ordered GaP₀.₈As₀.₂ in I4̄m2 | GFN1-xTB (tight binding) (remark: without LO-TO splitting) | highest zone-center phonon: 341 cm-1
Ti₂NbTa₂Si₅ in R3m | r²SCAN+D3(BJ)-ATM | formation energy: -0.27 eV/atom